With hybrid DFT (HSE06), we obtain for Mg2SiSeS3 [P1] an E_f of -1.13 eV per atom. With DFT (r2SCAN), we obtain for ReMoB2 [Amm2] an E_f of -0.32 eV per atom. Calculations on HfNi6Sn [P-6m2] with MACE-MPA-0 (machine-learned potential) yield an E_f of -0.32 eV per atom. Calculations on WMoO6 [R3m] with N12 yield an E_f of -2.00 eV per atom. With DFT (PBEsol), we obtain for NaAg2TlCl6 [R3] an E_f of -0.84 eV per atom. With TPSS, we obtain for WMoO4 [Cmmm] (remark: doubtful: it includes the strain energy of another functional's geometry) an E_f of -1.86 eV per atom. Calculations on Y2LiSn [P4/mmm] with PET-OMAD-S (machine-learned potential) yield an E_f of -0.49 eV per atom. With DFT (PBEsol), we obtain for Al3BSb2As2 [Amm2] an E_f of 0.02 eV per atom.